Computed values

Formula; System; Method; Remark; Adsorption energy before reaction (negative if bound) [eV]; Reaction energy (from the separated reactants to the separated products) [eV]; Reaction energy (from the separated reactants to the adsorbed products, before desorption) [eV]; Desorption energy of the gaseous product [eV]
hydroxylated α-cristobalite SiO2(101) (single silanols, 4.9 OH/nm²); "reaction O-Zr(NEtMe)3* + H2S → O-Zr(NEtMe)2(SH)* + HNEtMe (co-reactant's ligand exchange; following O-H* + Zr(NEtMe)4 → O-Zr(NEtMe)3* + HNEtMe; the grafted Zr is bonded to one O and one OH of the surface), 1.63 nm² cell"; HSE06-D3(BJ)//r2SCAN+rVV10 with a ωB97M-V cluster correction; not checked against measurements; -0.47; -0.25; -1.16; 0.91